Computed values

According to RPBE, diffusion of the pair of substitutional S and a vacancy on Al sites along the coincidence interface of Al3Sc(111) with Si-terminated 3C-SiC(111) (matched at 4:13 surface cells, rotated by 13.9°, SiC strained by 4.1% and 4.1%) (remark: the same calculation in r2SCAN missed its lab check; an idealized interface) has a defect segregation energy with respect to bulk Al$_{3}$Sc (negative = bound) of -1.84 eV. At the PBEsol on HSE06+D3(BJ) geometries level, a Se vacancy with added 2 H (charge 0; 2.0 Å into the monolayer WSe2 from the interface; nearest its centre are H at 0.9 Å, H at 1.0 Å and W at 2.3 Å) in a stack of monolayer WSe$_{2}$ capped with amorphous HfO$_{2}$ (remark: atoms' shifts narrowly missed their lab check; one small model of the interface) shows a defect-induced Se 3d BE shift in the initial-state approximation (one atom, 4.4 Å from the defect center) of 0.16 eV, a defect-induced ΔE$_{B}$(Se 3d) (initial state, one atom 4.5 Å from the defect center, lower of 2 distinct values there) of -0.04 eV and a defect-induced chemical shift of the selenium 3d binding energy (initial state, one atom, higher-valued of 2 environments at 4.5 Å from the defect centre) of 0.16 eV. According to optB88-vdW//rev-vdW-DF2, the overall reaction 5 Mo(C$_{6}$H$_{6}$)$_{2}$(g) + 1 Si$_{3}$H$_{8}$(g) ⟶ Mo$_{5}$Si$_{3}$(s) + 10 C$_{6}$H$_{6}$(g) + 4 H$_{2}$(g) (remark: this method missed its lab check, putting depositions too far uphill) has an electronic energy of reaction of -11.07 eV, a reaction free energy ΔG(T = 200 °C, p$_{i}$ = 1 bar for each gas) of -16.34 eV, a reaction free energy ΔG(T = 300 °C, p$_{i}$ = 1 bar for each gas) of -17.41 eV and a reaction free energy ΔG(T = 400 °C, p$_{i}$ = 1 bar for each gas) of -18.47 eV. At the RPBE on r2SCAN geometries level, the recoil ejection of F from the surface of fluorinated α-Al$_{2}$O$_{3}$(0001) (5.1 terminal + 5.1 bridging F nm⁻²) (kick along the outward normal to the F atom, which has 3 F-Al bonds to the surface and lies 2.33 Å below the highest atom, 1.37 nm² cell at 0 K) (remark: not checked against measurements) shows an E$_{removal}$ (neutral F to infinite separation, unrelaxed) of 7.12 eV. At the HISS level, a gold atom occupying an aluminum lattice site (AuAl) in wurtzite aluminum nitride (net spin 2 μB at charge +2 and 3 μB at charge +1) (remark: a lower electronic state was found; one vibration describes it poorly; such barriers missed their lab check, and real ones can be far lower) shows a hole capture barrier E$_{b}$ (classical, CCD, initial charge state q = +1) of 0.10 eV. According to HSE06 ΔSCF on r2SCAN+rVV10 geometries, a Cl atom (in AlCl2; bonded to Al) of the adsorbed product of the step O-H* + AlCl3 → O-AlCl2* + HCl on monoclinic HfO$_{2}$(001) hydroxylated to 7.6 bridged OH groups/nm² (coverage 0.95 per nm²) (remark: its lab check passed, but had no case like this; the product may have lower forms) has a Cl 2p3/2 core-level binding energy (CLBE, from the surface's pre-adsorption vacuum level, aligned to one measured peak) of 203.54 eV. According to rev-vdW-DF2, an ordered monolayer of the thiol C10H5F17S (R-SH → RS* + ½ H2, R = 1H,1H,2H,2H-perfluorodecyl) on pristine TiC(100) (3.57 molecules per nm², 2 per cell) (remark: this kind of calculation missed its lab check; such tilts were far too large) has a mean θ$_{tilt}$ (tail axis to surface normal) of 23 degrees. At the ωB97M-V/C-PCM//B3LYP-D4 level, aqueous-phase scission of the silicon–oxygen bond in SiF$_{3}$-OSiH$_{3}$ (a molecular model for SiO$_{2}$) by the HF$_{2}$⁻ ion (1 further explicit water, etchant at 1 mol/L, associative path) (remark: this method missed its lab check; the change with temperature is unreliable; with so few waters the barrier may be far off) shows a log10 of the per-bond transition state theory rate in s⁻¹ at 80 °C in 1 M etchant of 6.7. At the DD-r2SCAN level, a titanium atom occupying a germanium lattice site (TiGe) in α-quartz germanium dioxide in P3$_{1}$21 (in its lowest form at each charge) (remark: not checked against measurements) shows a relaxation volume ΔV$_{rel}$ of the 0 charge state of 10.6 Å^3, a slope of the defect formation energy versus biaxial strain in the (001) plane (tensile positive) for charge state 0 of -41 meV/%, a strain sensitivity of the defect formation energy under [100] uniaxial tensile stress, signed minimum over orientations (q = 0) of -23 meV/% and a strain derivative of the defect formation energy for uniaxial stress along [100] (tensile strain positive), charge state 0, maximum over defect orientations of 1 meV/%. According to r2SCAN, GaAlAs2 (P-4m2) with Cd on 3.12% of the Al sites (3.4×10²⁰ cm⁻³) (ordered alloy, periodic array of neutral dopants, at the undoped r2SCAN lattice) (remark: not checked against measurements) has a SOC correction to E$_{V}$ − E$_{F}$ in a rigid-band model of the pristine host at equal hole density of 0.074 eV. At the r2SCAN level, a barium atom occupying a zirconium lattice site (BaZr) in monoclinic zirconia (net spin 2 μB at charge +2 and 1 μB at charge +1) (remark: the same atoms are lower as another defect; one charge would lose its carrier to a band) shows a total mass-weighted distortion ΔQ (+2/+1) of 2.44 amu^½ Å and a maximum atomic displacement between charge states +2 and +1 of 0.17 Å. According to r2SCAN, an O atom (bonded to 1 In, 1 Ga and 1 Zn; 3.04 Å from the defect) at an O vacancy with one H 4.2 Å away (charge -1; as H on metal; the missing O was bonded to 2 In, 1 Ga and 1 Zn; the metals nearest to the vacant site are In at 1.6 Å, In at 2.0 Å, Zn at 2.2 Å, Ga at 3.3 Å and Ga at 3.4 Å) in amorphous InGaZnO$_{4}$ (a-InGaZnO$_{4}$) (remark: not checked against measurements; a learned potential made the glass; metals trap two of the electrons, and in HSE06 such forms are almost never as stable as charge +1; without the cell's charged background, about 0.2 eV higher per unit of positive charge; with the core hole its sign may differ) has an initial-state O 1s core-level binding energy shift relative to the O average in the defect-free film of 0.22 eV and a change in the atom's initial-state O 1s binding energy on introducing the defect of 0.15 eV. At the r2SCAN+rVV10 level, a shorted Hf$_{0.5}$Zr$_{0.5}$O$_{2}$ FeCAP (Pca21 phase, (001) orientation) with RuAl(110) on both sides (8 cation planes thick, ordered alloy, CsCl-type RuAl strained to fit the film, abrupt single-domain model, polarization counted from cubic fluorite, with 1/2 O added and 1/2 H added for each outermost cation at its top interface, polarized toward the top interface) (remark: not checked against measurements) shows an out-of-plane zero-field polarization of the structure at the film center, relative to cubic fluorite of 56.2 μC/cm², a displacement field D in the middle of the film of 56.8 μC/cm², an ε$_{zz}$ at the film center (relative to bulk at the same in-plane lattice) of -0.1 % and an average out-of-plane polar cation–anion displacement in the bulk of 0.29 Å. According to r2SCAN+rVV10//rev-vdW-DF2, atomic Cu adsorbed on Al/Cu-terminated θ-CuAl2(101) (remark: the same calculation in rev-vdW-DF2 missed its lab check) has a formation energy against Cu(s) of -0.02 eV. At the LAK on r2SCAN geometries level, a Zn atom (bonded to 4 O; 3.97 Å from the defect) at an O vacancy (charge 0; the missing O was bonded to 2 In and 2 Zn; nearest metals Zn at 1.5 Å, Zn at 1.6 Å, In at 2.3 Å, In at 2.6 Å and Zn at 2.9 Å) in amorphous In-Zn-O with In:Zn = 1:2 (remark: such values missed their lab check; a learned potential made the glass) shows a ⁶⁷Zn quadrupole coupling C_Q (eQV_zz/h) of 23.7 MHz. At the r2SCAN ΔSCF on r2SCAN+rVV10 geometries level, a surface Cu atom (bonded to 9 Cu, and to N of the adsorbate; 0.2 Å above the adsorbate-free surface's top heavy atom; one of 2 alike) beside intact adsorbed Sn(NMe2)4 on bare Cu(111) (coverage 0.67 per nm²) (remark: its lab check passed, but had no case like this; partly dissociated, with a bond stretched by over 18%; at best metastable, as a reacted form is lower) shows a Cu 2p3/2 binding energy (referenced to the Fermi level, calibrated to one measured line) of 932.49 eV, a XPS chemical shift of Cu 2p3/2 from the substrate component of -0.32 eV, a Cu 2p3/2 CLS in the initial-state approximation, relative to the substrate peak of -0.12 eV and a final-state contribution to the Cu 2p3/2 core-level shift relative to the substrate peak of -0.20 eV. According to HSE06 on r2SCAN geometries, an O atom (bonded to 4 In; 3.12 Å from the defect) at an O vacancy holding one H (charge +1; as H on metal; the missing O was bonded to 2 In and 1 Ga; nearest metals In at 1.9 Å, Ga at 2.0 Å, In at 2.5 Å, In at 3.4 Å and In at 3.4 Å) in amorphous In-Ga-O with In:Ga = 2:1 (remark: such values missed their lab check; a learned potential made the glass; the sign means little, as η is near 1) has a ¹⁷O quadrupolar coupling constant C_Q of -1.87 MHz. According to PBEsol ΔSCF on r2SCAN+rVV10 geometries, a C atom (in a molecule with no bond to the surface; bonded to 2 H, N and C; one of 8 alike) of intact adsorbed Hf(NEt2)4 on β-Si$_{3}$N$_{4}$ (0001) with surface densities of 6.0 nm⁻² for NH$_{2}$ and 6.0 nm⁻² for NH (coverage 0.67 per nm²) (remark: not checked against measurements) has a core-level C 1s binding-energy shift (relative to C bonded to 2 H, N and C in gaseous Hf(NEt2)4, a mean over 8 such atoms) of -1.00 eV. At the LAK ΔSCF on r2SCAN geometries level, a Ga atom (neighbours O at 1.89, 1.93, 1.95, 2.01 and 2.28 Å; H at 1.77 Å; nearest metal Ga at 2.97 Å; 1.77 Å from the defect) at interstitial H (charge -1; as H on metal; nearest metals Ga at 1.8 Å, In at 1.9 Å, Ga at 2.2 Å, Ga at 3.2 Å and Ga at 3.3 Å) in amorphous multicomponent oxide with In, Ga and Zn cations in a mole ratio of 1:4:1 (remark: not checked against measurements; a learned potential made the glass; usually not the lowest form at this charge; includes a lasting rearrangement of the glass; without the cell's charged background, about 0.2 eV higher per unit of positive charge) shows a Ga 2p core-level shift (CLS) from the mean Ga binding energy in the pristine film of -0.29 eV. At the HSE06 level, a calcium atom occupying a gallium lattice site (CaGa) in hexagonal gallium nitride (charge +1, spin 1, about Cs symmetry, nucleus: Ga with 4 N at 1.94 to 1.95 Å, 4.68 Å from the atom with the most spin, mean of 2 alike) (remark: the sign means little, as η is near 1) shows a ⁶⁹Ga nuclear quadrupole coupling eQV_zz/h of 5.01 MHz and an asymmetry parameter η of 0.95. At the r2SCAN-D4/SMD//B3LYP-D4 level, the breaking of the Ti-O bond in a cluster model of TiO$_{2}$, Ti(OH)$_{3}$-OTi(OH)$_{3}$, on reaction with H$_{3}$PO$_{4}$ in the aqueous phase (1 further explicit water, etchant at 1 mol/L, a path on which the metal first binds the new group) (remark: this method missed its lab check; the change with temperature is unreliable; rough, as its top isn't a saddle; B3LYP-D4 and ωB97M-V disagree, so the saddle may be misplaced; the metal has fewer neighbors than in many solids, so may react far more easily than its film; the metal may hold too few waters; ωB97M-V's barriers on metals are below measured ones; forms with a further bridge, which can be much lower, were left out) shows a log10 of the per-bond transition state theory rate in s⁻¹ at 80 °C in 1 M etchant of 5.9 and a log10 of the per-bond transition state theory rate in s⁻¹ at 160 °C in 1 M etchant of 7.0. At the PBEsol level, Ti$_{72}$C$_{18}$N$_{10}$ (amorphous) (melt-quenched) (remark: a learned potential made the glass) shows a shortest N–N nearest-neighbor distance of 2.59 Å, a N–C distance of closest approach of 2.61 Å, a N–Ti distance of closest approach of 1.90 Å, a shortest C–C nearest-neighbor distance of 2.72 Å, a C–Ti distance of closest approach of 1.98 Å and a shortest Ti–Ti nearest-neighbor distance of 2.42 Å. At the r2SCAN level, B on Si's site near the interface of SiO2 on Si(001) (0.6 Å into the Si from interface 1) (remark: one site in one model; the same calculation in HSE06 missed its lab check) shows a trap energy E$_{T}$ − E$_{V}$ for the 0/-1 transition, referenced to the Si valence band of 0.40 eV. At the HSE06 level, V_Si near the interface of Si$_{0.5}$Ge$_{0.5}$ grown pseudomorphically on Si(001) (2.0 Å into the Si from interface 1, at a site bonded to 4 Si) (remark: one site in one model; a nearby site is lower; a lower state of another sort isn't counted; this method missed its lab check) shows a 0/-1 trap level above the Si$_{0.5}$Ge$_{0.5}$ valence band edge of 0.27 eV, a (0/-1) charge transition level below the CBM of Si$_{0.5}$Ge$_{0.5}$ of 0.46 eV, a trap energy E$_{T}$ − E$_{V}$ for the 0/-1 transition, referenced to the Si valence band of 0.78 eV, a thermodynamic transition level (0/-1), energy below the conduction band minimum of Si of 0.34 eV, a -1/-2 trap level above the Si$_{0.5}$Ge$_{0.5}$ valence band edge of 0.34 eV and a (-1/-2) charge transition level below the CBM of Si$_{0.5}$Ge$_{0.5}$ of 0.40 eV.